Simulation summary

| Crystal | Space group | Case | Theory | Remark | Result | observed |
|---|---|---|---|---|---|---|
| L21 NbCo2Al | - | - | LDA | - | magnetization M 0.4 μ_B/atom | saturation moment per atom = 0.338 μB (at 4.2 or 5 K) |
| hexagonal TaPt3 | P-6m2, #187 | - | r2SCAN | - | D_calc 20.03 g/cm³; mean nearest-neighbour distance 2.763 Å; lattice constant a 2.825 Å; unit-cell edge length c 9.190 Å; mean Pt–neighbor distance (12 nearest neighbors) 2.834 Å | - |
| tetragonal LaYMgGa | P4mm, #99 | - | revTPSS | - | average DOS within approximately ±0.4 eV of the Fermi level 0.814 states/eV per atom | - |
| monoclinic Ir2SiGeP2 | Pm, #6 | 2 + 2 superlattice | PET-OMAD-S (machine-learned potential) | - | G_VRH 112.8 GPa; Young's modulus (Voigt–Reuss–Hill average) 281.0 GPa; Voigt-Reuss-Hill Poisson ratio ν_VRH 0.245; aggregate compressional wave velocity VP 5.804 km s⁻¹; shear sound speed (polycrystalline) 3.373 km s⁻¹; θD^el 449.1 K | - |
| tetragonal Pt4NiCu3 | P4/mmm, #123 | - | EAM (force field) | - | elastic tensor component C44 83.37 GPa; maximum zone-centre vibrational frequency of the computational cell 241.3 cm^-1; Voigt-Reuss-Hill Poisson ratio ν_VRH 0.377; aggregate compressional wave velocity VP 4.017 km s⁻¹; shear sound speed (polycrystalline) 1.786 km s⁻¹; θD^el 256.8 K | - |
| monoclinic HfZrRu2N4 | P2/m, #10 | - | PBEsol | - | volume 10 Å³ per atom | - |
| CsAlBiH | P3m1 | - | RPA@r²SCAN | - | formation enthalpy -0.4 eV/atom | - |
| IrCd2Sn2 | P4/nbm | 2 + 2 superlattice | WC | - | average DOS within approximately ±0.4 eV of the Fermi level 0.513 states/eV per atom | - |
| orthorhombic Zr2Mn2Co2SnPb | Pmn21, #31 | 2 + 2 superlattice | r2SCAN | doubtful: the cells may be in different spin or electronic states, so their differences needn't come from the stated change | volume 17 Å³ per atom | - |
| tetragonal MnCu4ZnInGa | P4/mmm, #123 | 1 + 1 superlattice | WC | - | average DOS within approximately ±0.4 eV of the Fermi level 0.370 states/eV per atom; spin polarization near the Fermi level -18.11 %; largest single-site spin moment (m_max) 3.243 Bohr magnetons | - |
| monoclinic LaCN2Br | P21/m, #11 | - | r2SCAN | - | formation enthalpy -1.4 eV/atom | - |
| orthorhombic CdTiAlGa | Pmmm, #47 | 1 + 1 superlattice | HSE06 | - | average DOS within approximately ±0.4 eV of the Fermi level 0.274 states/eV per atom; G_VRH 63.54 GPa; Young's modulus (Voigt–Reuss–Hill average) 158.3 GPa; maximum zone-centre vibrational frequency of the computational cell 293.3 cm^-1; Voigt-Reuss-Hill Poisson ratio ν_VRH 0.246; aggregate compressional wave velocity VP 5.441 km s⁻¹ | - |
| TaSe2 | R-3m | - | SCAN | - | average DOS within approximately ±0.4 eV of the Fermi level 0.471 states/eV per atom | - |
| Mg3ZnS4 | P-43m | - | HSE06 | - | threshold energy for strong absorption (10 per micrometer) 5.084 eV; R(589 nm) 12.21 %; index of refraction at 589 nm 2.074; extinction coefficient at 589 nm 0.000; index of refraction at 193 nm 2.994; extinction coefficient at 193 nm 0.851 | - |
| Fe3CoPt2 | P2/m | - | PET-OMat-S (machine-learned potential) | - | θD^el 337.6 K | - |
| hexagonal Nb2Ta2AlGa | P-6m2, #187 | 1 + 1 superlattice | PBEsol | - | average DOS within approximately ±0.4 eV of the Fermi level 0.725 states/eV per atom | - |
| monoclinic Ni3Au | C2/m, #12 | - | TM | - | magnetization M 0.4 μ_B/atom | Ni0.75Au0.25 (alloy, Fm-3m): saturation moment per atom = 0.32 μB (quenched solid solution, from saturation magnetisation extrapolated to 0 K) |
| cubic V6PdPt | Pm-3, #200 | 1 + 1 superlattice | PBEsol | - | volume 13 Å³ per atom | - |
| HfBiSb | P4/nmm | 1 + 1 superlattice | MS-B86bl | - | average DOS within approximately ±0.4 eV of the Fermi level 0.334 states/eV per atom | - |
| zeta-phase Ta4C3 | - | - | LDA | - | average DOS within approximately ±0.4 eV of the Fermi level 0.260 states/eV per atom | - |
| TaTi | Pmmm | 1 + 1 superlattice | SCAN | - | average DOS within approximately ±0.4 eV of the Fermi level 1.229 states/eV per atom | - |
| tetragonal SnSi3 | I-42d, #122 | - | PBEsol | - | hole conductivity effective mass (directional harmonic mean) 0.175 m0 | - |
| CsRbC2N2 | Pc | 2 + 2 superlattice | PBEsol | - | shear sound speed (polycrystalline) 1.313 km s⁻¹; θD^el 154.9 K | - |
| BaMg2CuIn | I4mm | - | MACE-MPA-0 (machine-learned potential) | - | elastic tensor component C44 21.14 GPa; Voigt-Reuss-Hill Poisson ratio ν_VRH 0.301; aggregate compressional wave velocity VP 3.433 km s⁻¹; shear sound speed (polycrystalline) 1.831 km s⁻¹; θD^el 202.1 K | - |
| monoclinic CuPtCo2O4 | P2/m, #10 | 1 + 1 superlattice | r2SCAN | - | formation enthalpy -1.1 eV/atom | - |
| cubic TiMnCoGa | F-43m, #216 | - | MACE-MPA-0 (machine-learned potential) | - | volume 13 Å³ per atom | - |
| monoclinic Y2Si3Ge3 | C2/m, #12 | 2 + 2 superlattice | vdW-DF | - | computed band gap Eg 0.0 eV | - |
| Hf3Zr3Pt4Ni2 | P-1 | 2 + 2 superlattice | PBEsol | - | formation enthalpy -0.9 eV/atom | - |
| cubic Mg2C | Fm-3m, #225 | - | LDA | - | formation enthalpy 0.2 eV/atom | - |
| tetragonal RhAl2Cu2 | P4/n, #85 | 2 + 2 superlattice | r2SCAN | - | formation enthalpy -0.4 eV/atom | - |
| monoclinic Pd3CuIn | C2/c, #15 | - | HSE06 | - | formation enthalpy -0.5 eV/atom | - |
| monoclinic Sr2FeCuO4 | C2/m, #12 | 2 + 2 superlattice | PBEsol | not the ground state | magnetization M 0.4 μ_B/atom | - |